Within B3LYP-D4/C-PCM with 12 explicit outer waters, [Fe(CN)2(H2O)4] dissolved in water (octahedral, quintet, ligand bound by 2 C; ligand, in any protonation state: cyanide) is found to have a mean Fe–C_ligand bond distance of 2.158 Å, a Fe–water bond distance (avg.) of 2.227 Å, a total number of HBs donated to the outer solvating waters of 8 and a hydrogen-bond number N_HB (donor: outer waters, acceptor: solute) of 5.